Calculated properties

Crystal & Space group & Method & Remark & Pd2Ni2GeTi–Pt2Ni2GeTi mixing energy (P4mm endmembers as reference) [meV per atom] \\
\hline
PdPt3Ni4Ge2Ti2 & I4mm & DFT-LDA & doubtful: it includes the strain energy of another functional's geometry & -18.94 \\